non-crystalline In–Ga–Zn oxide with [In]:[Ga]:[Zn] = 3:1:2, In atom (bonded to 6 O; to 5 O without the defect; 3.53 Å from the defect) at interstitial H (charge +1; as a hydroxyl; nearest metals Zn at 2.5 Å, Ga at 2.5 Å, In at 2.6 Å, In at 2.8 Å and In at 2.9 Å) by LAK on r2SCAN geometries (remark: such values missed their lab check, which had only other elements; a learned potential made the glass; the sign means little, as η is near 1) → quadrupole coupling constant C_Q of ¹¹⁵In 127 MHz